First-principles data

We ran DFT-HSE06 on SrCa2SnTe4 (I4/mmm) and found that its computed bandgap is 1.27 eV.
We ran r2SCAN+rVV10 on InVF3 (Pm-3m) and found that its minimum energy spacing between the highest and second-highest valence bands near the band edge is 0.00 eV, its smallest principal effective mass of holes is 31.68 m_0, its hole effective mass in the heaviest direction is 31.68 m_0, its magnitude of the exchange splitting of the valence band edge is 0.00 eV and its separation ΔE between the top valence band and the next lower band at the hole band edge is 0.00 eV.
When zincblende Ge0.5Si0.5 is calculated with the study of doping limits (r2SCAN, against HSE06's band edges), the E_CBM − E_pin for n-type doping is -0.68 eV, the p-type doping limit above the VBM is -1.50 eV and the doping limit (lesser of n-type and p-type) is -1.50 eV.
When Ba2ScWO6 (Fm-3m) is calculated with DFT-r2SCAN (remark: the magnetic order is undecided), the total magnetic moment per atom is 0.00 μB per atom.
When Ti2OsPd2 (I4/mmm) is calculated with DFT-r2SCAN, the shear modulus is 81.8 GPa and the E is 217 GPa.
We ran DFT-HSE06 on Cu3Mg5TaN6 (C2) and found that its computed E_g^dir is 2.24 eV.
When FeNi6Al (P4/mmm) is calculated with DFT-r2SCAN, the crystal density is 8.27 g cm⁻³, the energy relative to the most stable decomposition products is 1 meV atom⁻¹, the cohesive energy per atom is 4.80 eV atom⁻¹ and the D(E_F) is 0.48 per eV per atom.
We ran DFT-r2SCAN on NaWO3 (R-3c) and found that its total magnetic moment per atom is 0.00 μB per atom.
We ran DFT-r2SCAN on Cs3Al3Sb4 (P2_1/c) and found that its total magnetic moment per atom is 0.00 μB per atom.
We ran DFT-r2SCAN on a (001)-oriented tin(II) oxysulfate surface (P-42_1c) and found that its surface energy per unit area is 0.35 J m-2.
When MgIn8 (Immm) is calculated with r2SCAN+rVV10, the shear modulus is 5 GPa and the E is 14 GPa.
We ran DFT-r2SCAN on Pd5Pb3 (Pmma) and found that its crystal density is 12.60 g cm⁻³, its energy relative to the most stable decomposition products is 26 meV atom⁻¹, its cohesive energy per atom is 3.90 eV atom⁻¹ and its D(E_F) is 0.49 per eV per atom.